Simulation summary

With PBEsol, we obtain for monoclinic B₂Co₂FeNi (Cm, monoclinic) (+1% biaxial strain in the (010) plane) (remark: doubtful) a magnetic moment of 0.63 μB per atom. With rSCAN, we obtain for hexagonal CaMnN₂ (P6₃/mmc, hexagonal) a magnetic moment of 0.75 μB per atom. With PBE, we obtain for tetragonal Co₂Cu₂Ru (I4/mmm, tetragonal) (on the lattice of RuRh2Co2) a magnetic moment of 0.70 μB per atom. With PBE, we obtain for tetragonal Bi₂SrV (I4/mmm, tetragonal) a magnetic moment of 0.74 μB per atom. With PBEsol, we obtain for tetragonal HfNbO₈VZr (I-4, tetragonal) (at 4.5 GPa) a magnetic moment of 0.17 μB per atom. With r2SCAN, we obtain for tetragonal Ba₂O₆RuTi (P4/mmm, tetragonal) (at 6 GPa) a magnetic moment of 0.20 μB per atom. Calculations on hexagonal AsBrCr (P-6m2, hexagonal) (on the lattice of MoAsBr) with RPBE yield a magnetic moment of 0.83 μB per atom. Calculations on schafarzikite-type CoO₄Sb₂ with r2SCAN yield a magnetic moment of 0.43 μB per atom. With PBE, we obtain for trigonal As₂MnO₆ (P-31m, trigonal) (-0.8% uniaxial strain along [11-20]) a magnetic moment of 0.56 μB per atom. Calculations on NiI2 (R-3m) (at 3 GPa) with rev-vdW-DF2 yield a magnetic moment of 0.54 μB per atom. With HSE03, we obtain for tetragonal HgMnTe₂ (P-4m2, tetragonal) a magnetic moment of 0.00 μB per atom. Calculations on SrRuO3 (I4/mcm) with r2SCAN yield a magnetic moment of 0.41 μB per atom. As measured, SrRuO3 (orthorhombic perovskite, Pnma) has a saturation moment per atom of 0.28 μB.